First-principles data

Task: estimate the RPBE//rev-vdW-DF2 result for AlF3 adsorbed on Al-terminated Ni2Al3(10-11) (remark: the same calculation in rev-vdW-DF2 missed its lab check on binding energies).
Answer: harmonic free energy of adsorption at 10 Pa (200 °C) -0.79 eV, harmonic free energy of adsorption at 10 Pa (300 °C) -0.53 eV and harmonic free energy of adsorption at 10 Pa (400 °C) -0.28 eV

Q: What does RPBE//rev-vdW-DF2 give for Zn(C2H5)2 adsorbed on W(110) (remark: the same calculation in rev-vdW-DF2 missed its lab check on binding energies; some starts fell apart, so it may be short-lived)?
A: The harmonic free energy of adsorption at 10 Pa (200 °C) is 0.71 eV, the harmonic free energy of adsorption at 10 Pa (300 °C) is 0.98 eV and the harmonic free energy of adsorption at 10 Pa (400 °C) is 1.24 eV.

Task: estimate the r²SCAN+rVV10//rev-vdW-DF2 result for HI adsorbed on Al/Cu-terminated θ-CuAl2(101) (remark: the same calculation in rev-vdW-DF2 missed its lab check on binding energies; some starts fell apart, so it may be short-lived).
Answer: harmonic free energy of adsorption at 10 Pa (200 °C) 0.74 eV, harmonic free energy of adsorption at 10 Pa (300 °C) 0.95 eV and harmonic free energy of adsorption at 10 Pa (400 °C) 1.15 eV

Task: estimate the rev-vdW-DF2 result for cyclo[CH₂CH₂CH₂CHCH] adsorbed on the mixed Al/Cu termination of η2-CuAl(001), axes labelled b < c < a (remark: this method missed its lab check on binding energies).
Answer: harmonic free energy of adsorption at 10 Pa (200 °C) 0.03 eV, harmonic free energy of adsorption at 10 Pa (300 °C) 0.30 eV and harmonic free energy of adsorption at 10 Pa (400 °C) 0.57 eV